{"compound": "lutetium hafnate", "space_group": "C2/m, No. 12", "system": "interstitial F (F_i)", "method": "r2SCAN, against HSE06's band edges", "acceptor charge transition level referenced to the VBM [eV]": 1.74, "trap depth of the deepest defect level, relative to the nearest band edge [eV]": 1.74}
{"compound": "AlPd6", "space_group": "R-3m, No. 166", "system": "(10-17) facet", "method": "DFT (r2SCAN)", "E_vac − EF [eV]": 4.95}
{"compound": "Pt6Mn2B", "space_group": "Fm-3m, No. 225", "system": "(311) facet", "method": "DFT (r2SCAN)", "specific surface energy [J/m2]": 1.90}
{"compound": "Ga2CuAsTe2", "space_group": "Cm, No. 8", "method": "r2SCAN+rVV10", "theoretical density [g/cm³]": 5.79, "ΔE vs. competing phases [meV/atom]": 37, "cohesive energy [eV/atom]": 3.37}
{"compound": "TiBi7Sb24Se48", "space_group": "Cm, No. 8", "method": "r2SCAN+rVV10", "remark": "the magnetic order is undecided", "maximum local moment m_max [μ_B]": 0.85, "volume magnetization μ0M [T]": 0.01, "ferromagnetic stabilization energy relative to the lowest competing magnetic order [meV per magnetic atom]": 0.0}
{"compound": "AlNi3O6", "space_group": "P21/m, No. 11", "method": "r2SCAN, with faces that a learned potential relaxed and DFT didn't", "energy of formation of a 5 nm nanocrystal based on surface slabs optimised with an ML potential instead of DFT [eV/atom]": -1.446}
{"compound": "Hf8GeTe7Se32", "space_group": "C2/m, No. 12", "method": "hybrid DFT (HSE06)", "calculated energy band gap [eV]": 0.26}
{"compound": "GaRhY2", "space_group": "Fm-3m, No. 225", "method": "r2SCAN+rVV10", "remark": "with most of the surface rearranged", "mean specific surface energy of the Wulff polyhedron [J/m2]": 1.33, "Wulff area ratio A_{hkl}/A_total for the dominant form [%]": 53, "Wulff shape flatness": 1, "elongation of the Wulff shape": 1, "Wulff shape sphericity Ψ": 0.97, "formation energy ΔEf for a 5 nm crystallite [eV/atom]": -0.504}
{"compound": "copper strontium tin selenide", "space_group": "I-4, No. 82", "method": "DFT (r2SCAN)", "magnetization M [μ_B/atom]": 0.00}
{"compound": "Mo2Ti2C3", "space_group": "C2/m, No. 12", "method": "DFT (r2SCAN)", "specific surface energy of the easiest face in its most favourable termination [J/m2]": 1.99, "WF of the most easily formed facet in its most stable termination [eV]": 4.00}
{"compound": "V5SiC2", "space_group": "I4/mcm", "system": "(100) surface", "method": "DFT (r2SCAN)", "specific surface energy [J/m2]": 3.00}
{"compound": "Ir4BiBa5O18", "space_group": "P1, No. 1", "method": "DFT-PBEsol", "bulk modulus K [GPa]": 59}
{"compound": "In5Hf3", "space_group": "Cmmm, No. 65", "method": "DFT (r2SCAN)", "elastic shear modulus [GPa]": 49, "Young's modulus E [GPa]": 126}
{"compound": "HfSbH", "space_group": "P-6m2, No. 187", "system": "(11-22) facet", "method": "DFT (r2SCAN)", "specific surface energy [J/m2]": 1.20}
{"compound": "Y7ScTa24N48", "space_group": "Cm", "method": "r2SCANh", "cell volume per atom [Å³ per atom]": 11.2}
{"compound": "Tl9SmTe6", "space_group": "I4/m", "method": "the study of doping limits (r2SCAN+rVV10, against HSE06's band edges)", "n-type pinning energy below the CBM [eV]": 0.25, "p-type doping limit above the VBM [eV]": -0.43}